Task: estimate the PBE+D3(BJ) result for TaMoS4 (P-6m2).
Answer: formation energy from the elements -1.09 eV atom⁻¹